{"compound": "LiGa6Si", "space_group": "No. 166", "system": "temperature: 900, bands: hse06, carriers: electrons, doping: 19", "method": "strained cells' stresses (r2SCAN+rVV10)", "AMSET input longitudinal modulus [GPa]": 126}
{"compound": "MgCdSb4", "space_group": "No. 22", "system": "temperature: 300, bands: hse06, carriers: holes, doping: 19", "method": "strained cells' stresses (r2SCAN+rVV10)", "AMSET input longitudinal modulus [GPa]": 56}
{"compound": "BiS2", "space_group": "No. 12", "method": "strained cells' stresses (r2SCAN+rVV10)", "AMSET input longitudinal modulus [GPa]": 65}
{"compound": "NaAlSbAs3", "space_group": "No. 62", "system": "temperature: 600, bands: hse06, carriers: electrons, doping: 19", "method": "strained cells' stresses (r2SCAN+rVV10)", "AMSET input longitudinal modulus [GPa]": 65}
{"compound": "Au3NbTe4", "space_group": "No. 215", "system": "temperature: 900, bands: hse06, carriers: electrons, doping: 19", "method": "strained cells' stresses (r2SCAN+rVV10)", "AMSET input longitudinal modulus [GPa]": 58}
{"compound": "Mg3ZnSb4", "space_group": "P21", "system": "temperature: 300, bands: hse06, carriers: electrons, doping: 19", "method": "strained cells' stresses (r2SCAN+rVV10)", "AMSET input longitudinal modulus [GPa]": 73}
{"compound": "HgZn2Sb3", "space_group": "No. 14", "system": "temperature: 600, bands: hse06, carriers: holes, doping: 19", "method": "strained cells' stresses (r2SCAN)", "AMSET input longitudinal modulus [GPa]": 82}
{"compound": "In5As3S3", "space_group": "No. 25", "method": "strained cells' stresses (r2SCAN+rVV10)", "AMSET input longitudinal modulus [GPa]": 56}
{"compound": "CuAsTeSe", "space_group": "No. 62", "system": "temperature: 600, bands: hse06, carriers: holes, doping: 19", "method": "strained cells' stresses (r2SCAN+rVV10)", "AMSET input longitudinal modulus [GPa]": 71}
{"compound": "BaSe2", "space_group": "No. 140", "system": "temperature: 600, bands: hse06, carriers: electrons, doping: 19", "method": "strained cells' stresses (r2SCAN+rVV10)", "AMSET input longitudinal modulus [GPa]": 69}
{"compound": "pyrite-type PtP2", "space_group": "No. 205", "system": "temperature: 600, bands: hse06, carriers: electrons, doping: 21", "method": "strained cells' stresses (r2SCAN)", "AMSET input longitudinal modulus [GPa]": 369}
{"compound": "Mg3BiN", "space_group": "No. 194", "system": "temperature: 600, bands: hse06, carriers: holes, doping: 19", "method": "strained cells' stresses (r2SCAN+rVV10)", "AMSET input longitudinal modulus [GPa]": 149}
{"compound": "AgGaTeS", "space_group": "No. 33", "system": "temperature: 900, bands: hse06, carriers: electrons, doping: 19", "method": "strained cells' stresses (r2SCAN)", "AMSET input longitudinal modulus [GPa]": 79}
{"compound": "AcAs", "space_group": "Fm-3m", "system": "temperature: 300, bands: hse06, carriers: holes, doping: 19", "method": "strained cells' stresses (r2SCAN+rVV10)", "AMSET input longitudinal modulus [GPa]": 122}
{"compound": "MgSb2Te2Se2", "space_group": "No. 166", "system": "temperature: 600, bands: hse06, carriers: electrons, doping: 19", "method": "strained cells' stresses (r2SCAN+rVV10)", "AMSET input longitudinal modulus [GPa]": 62}
{"compound": "KAg3Sn4Si6As12", "space_group": "No. 160", "system": "temperature: 300, bands: hse06, carriers: holes, doping: 19", "method": "strained cells' stresses (r2SCAN+rVV10)", "AMSET input longitudinal modulus [GPa]": 84}
{"compound": "Ag2PdO3", "space_group": "No. 155", "system": "temperature: 900, bands: hse06, carriers: electrons, doping: 19", "method": "strained cells' stresses (r2SCAN)", "AMSET input longitudinal modulus [GPa]": 156}
{"compound": "TlNbSe3", "space_group": "No. 14", "system": "temperature: 600, bands: hse06, carriers: electrons, doping: 19", "method": "strained cells' stresses (r2SCAN+rVV10)", "AMSET input longitudinal modulus [GPa]": 59}
{"compound": "HgS", "space_group": "No. 62", "system": "temperature: 900, bands: hse06, carriers: electrons, doping: 19", "method": "strained cells' stresses (r2SCAN+rVV10)", "AMSET input longitudinal modulus [GPa]": 43}
{"compound": "SrPo", "space_group": "Fm-3m", "system": "temperature: 300, bands: hse06, carriers: electrons, doping: 19", "method": "strained cells' stresses (r2SCAN+rVV10)", "AMSET input longitudinal modulus [GPa]": 60}
{"compound": "Ag2CdGeTe4", "space_group": "I-4", "system": "temperature: 300, bands: hse06, carriers: electrons, doping: 19", "method": "strained cells' stresses (r2SCAN+rVV10)", "AMSET input longitudinal modulus [GPa]": 64}
{"compound": "Ag2ZnGeTe4", "space_group": "No. 82", "system": "temperature: 900, bands: hse06, carriers: holes, doping: 19", "method": "strained cells' stresses (r2SCAN+rVV10)", "AMSET input longitudinal modulus [GPa]": 71}
{"compound": "BeCdGe2P4", "space_group": "No. 82", "method": "strained cells' stresses (r2SCAN)", "AMSET input longitudinal modulus [GPa]": 150}
{"compound": "half-Heusler HfIrSb", "system": "temperature: 900, bands: hse06, carriers: holes, doping: 19", "method": "strained cells' stresses (r2SCAN)", "AMSET input longitudinal modulus [GPa]": 274}
{"compound": "MgSb2I2", "space_group": "No. 164", "system": "temperature: 600, bands: hse06, carriers: holes, doping: 19", "method": "strained cells' stresses (r2SCAN+rVV10)", "AMSET input longitudinal modulus [GPa]": 35}
{"compound": "Ag2ZnGeS4", "space_group": "No. 111", "system": "temperature: 900, bands: hse06, carriers: holes, doping: 19", "method": "strained cells' stresses (r2SCAN)", "AMSET input longitudinal modulus [GPa]": 93}
{"compound": "Se2S", "space_group": "No. 13", "system": "temperature: 600, bands: hse06, carriers: holes, doping: 19", "method": "strained cells' stresses (r2SCAN+rVV10)", "AMSET input longitudinal modulus [GPa]": 29}
{"compound": "CsKIn2Sb8", "space_group": "No. 3", "system": "temperature: 600, bands: hse06, carriers: electrons, doping: 19", "method": "strained cells' stresses (r2SCAN+rVV10)", "AMSET input longitudinal modulus [GPa]": 30}
{"compound": "CsCu2NbTe4", "space_group": "No. 5", "system": "temperature: 300, bands: hse06, carriers: electrons, doping: 19", "method": "strained cells' stresses (r2SCAN+rVV10)", "AMSET input longitudinal modulus [GPa]": 36}
{"compound": "Tl2SeS", "space_group": "No. 69", "system": "temperature: 600, bands: hse06, carriers: holes, doping: 19", "method": "strained cells' stresses (r2SCAN+rVV10)", "AMSET input longitudinal modulus [GPa]": 52}
{"compound": "PbSn2GeTe4", "space_group": "No. 8", "system": "temperature: 600, bands: hse06, carriers: electrons, doping: 19", "method": "strained cells' stresses (r2SCAN+rVV10)", "AMSET input longitudinal modulus [GPa]": 64}
{"compound": "ZnSb2", "space_group": "No. 33", "system": "temperature: 600, bands: hse06, carriers: electrons, doping: 19", "method": "strained cells' stresses (r2SCAN)", "AMSET input longitudinal modulus [GPa]": 77}